Simulation summary

oxidation of the Si-Ge bond in the SiGe cluster model SiF$_{3}$-Ge(SiH$_{3}$)$_{3}$ by aqueous peracetic acid, extra explicit H2O: 3, etchant: 1 mol/L, path: alternative to lowest found, mechanism: multistep oxidation by ωB97M-V/C-PCM//B3LYP-D4 (remark: this method missed its lab check; ωB97M-V's barriers for Ge and SiGe are far above those from measured etch rates) -> activation free energy at 25 °C (largest rise from the reactants or any earlier minimum) 59.0 kJ/mol
aqueous oxidation of the Ge-Ge bond of Ge(OGeH3)(GeH3)2-GeH3 (a cluster model of germanium under its native oxide) by H2O2, one-step oxidation, [etchant] = 1 M, 3 extra explicit H2O by PBE0-D3(BJ)/SMD//B3LYP-D4 (remark: this method missed its lab check; ωB97M-V's barriers for Ge and SiGe are far above those from measured etch rates) -> activation free energy at 25 °C (largest rise from the reactants or any earlier minimum) 141.1 kJ/mol, decadic logarithm of the Eyring–Polanyi rate per bond in s⁻¹ at 25 °C with etchant at 1 mol dm⁻³ -11.9
acid hydrolysis of the Si–F bond in Si(OH)$_{3}$-F by aqueous H$_{3}$O⁺, microsolvated by 6 extra waters, 1 mol/L etchant, associative route, not the most favorable path found by ωB97M-V/SMD//B3LYP-D4 (remark: this method missed its lab check; probably too high, as the hydronium must stay beside the bond) -> activation free energy at 25 °C (largest rise from the reactants or any earlier minimum) 82.1 kJ/mol
Si–N bond-breaking reaction between HF and Si(NH$_{2}$)$_{2}$(OH)-NHSiH$_{3}$ (silicon nitride in the cluster approximation) under aqueous conditions, microsolvated by 6 extra waters, 1 mol/L etchant, associative route, not the most favorable path found by r2SCAN-D4/SMD//B3LYP-D4 (remark: this method missed its lab check; rough, as a constrained structure stands in for a saddle; ωB97M-V's Si-N barriers are far below those from measured etch rates) -> activation free energy at 25 °C (largest rise from the reactants or any earlier minimum) 40.5 kJ/mol
wet-etch step in which water cleaves the Ge-O bond of GeF$_{3}$-OSi(OH)$_{3}$ (cluster model of Ge silicate), in neat water with 3 additional explicit waters, associative route by LC-ωPBE-D3(BJ)/SMD//B3LYP-D4 (remark: this method missed its lab check) -> activation free energy at 25 °C (largest rise from the reactants or any earlier minimum) 48.8 kJ/mol, common logarithm of the transition-state theory (TST) rate per bond per second in pure water at 25 °C 4.2